r²SCAN with HSE06 band edges run on YOF in Pnma, Oᵢ finished: number of unpaired electrons in the +2 charge state = 0.00, number of unpaired electrons in the +1 charge state = 1, number of unpaired electrons in the 0 charge state = 0.00, number of unpaired electrons in the -2 charge state = 0.00
r²SCAN with HSE06 band edges run on orthorhombic RuTe₂, Se(Te), in the growth that favours it most finished: formation energy (charge +2, Fermi level at VBM) = 1.26 eV, formation energy (charge 0, Fermi level at VBM) = 0.28 eV
r2SCAN run on LaZn₂InAl(001) in I-4m2, terminated by half a layer of La over Zn finished: surface energy σ = 1.55 J/m²
r2SCAN run on Sc₀.₅Lu₀.₅Ag₄ in I4/m, random alloy finished: mean separation between nearest-neighbor lutetium and silver atoms = 2.97 Å, mean separation between nearest-neighbor scandium and silver atoms = 2.94 Å
HSE06 run on K2NiF4-type Ba₂SnO₄, N(O), site 4c at 0 0.5 0 finished: E(+/0) - E_VBM = 0.95 eV, E_CBM - E(+/0) = 3.42 eV, E(0/−) - E_VBM = 2.21 eV, E_CBM - E(0/−) = 2.16 eV
r2SCAN run on Cu₂ZrIn₀.₂₅Al₀.₇₅ in Fm-3m, random alloy finished: mean separation between nearest-neighbor copper and indium atoms = 2.77 Å, mean separation between nearest-neighbor copper and aluminum atoms = 2.69 Å
r2SCAN run on Bi12TiO20 in I23, neutral O vacancy, site 24f at 0.01 0.37 0.75, O-rich finished: energy of formation = 3.27 eV
HSE06 run on wurtzite GaN, C(Ga)–P(N) center (remark: C_Ga–P_N(+1) can rearrange into a lower defect; C_Ga–P_N can rearrange into a lower defect; shallow levels aren't counted) finished: most negative thermodynamically stable charge state = 1 e
HSE06 run on BaCu₃O₄(001) in Cmmm, terminated by half a layer of Ba over Cu₃O₄, from the bulk band edges finished: conduction band minimum below the vacuum level = 0.10 eV
HSE06 run on CaAl₄S₇ in Pmn2₁, Mg(Al), site 4b at 0.25 0.84 0.73 (remark: further charges may be stable) finished: E(+/−) - E_VBM = 0.83 eV, E_CBM - E(+/−) = 3.69 eV
r2SCAN run on Ca₂Co₆P₅(103) in I4/mmm, terminated by half a layer of P over P and Co finished: surface energy σ = 1.43 J/m²
r2SCAN run on Ni3Ge0.5Fe0.5 in Pm-3m, random alloy finished: volume = 11.0 A^3/atom